Calculated properties

Q: What does transition-state theory on r2SCAN+rVV10 give for a single Pb adatom on one-layer MoTe2 (remark: this method missed its lab check on barriers; the prefactor is assumed, and may be tenfold off)?
A: The Γ_hop per path in the easiest direction at 25 °C is 5e+10 s⁻¹ and the Γ_hop per path in the easiest direction at 100 °C is 1.6e+11 s⁻¹.

Task: estimate the transition-state theory on HSE06//r2SCAN+rVV10 with r2SCAN+rVV10's prefactor result for Ni single adatom on one-layer WSe2, 3% biaxial stretch (remark: the same calculation in r2SCAN+rVV10 missed its lab check on barriers; the adatom is metastable, as it's lower once it enters or rearranges the surface).
Answer: Γ_hop per path in the easiest direction at 25 °C 0.0018 s⁻¹, Γ_hop per path in the easiest direction at 100 °C 2.3 s⁻¹, Γ_hop per path in the easiest direction at 250 °C 8100 s⁻¹ and Γ_hop per path in the easiest direction at 400 °C 740000 s⁻¹

Q: What does transition-state theory on HSE06//r2SCAN+rVV10 with r2SCAN+rVV10's prefactor give for one In adatom on unpassivated Si(100) with buckled Si–Si dimers in a p(2×2) arrangement (remark: the same calculation in r2SCAN+rVV10 missed its lab check on barriers; may depend on the cell and k-mesh)?
A: The Γ_hop per path in the easiest direction at 25 °C is 2.2e+07 s⁻¹, the Γ_hop per path in the easiest direction at 100 °C is 2.4e+08 s⁻¹, the Γ_hop per path in the easiest direction at 250 °C is 3.7e+09 s⁻¹ and the Γ_hop per path in the easiest direction at 400 °C is 1.7e+10 s⁻¹.

Q: What does transition-state theory on RPBE with PBEsol's prefactor give for a single Cu adatom on Mo(100) (remark: the same calculation in r2SCAN+rVV10 missed its lab check on barriers)?
A: The Γ_hop per path in the easiest direction at 25 °C is 510 s⁻¹, the Γ_hop per path in the easiest direction at 100 °C is 50000 s⁻¹, the Γ_hop per path in the easiest direction at 250 °C is 9.3e+06 s⁻¹ and the Γ_hop per path in the easiest direction at 400 °C is 1.7e+08 s⁻¹.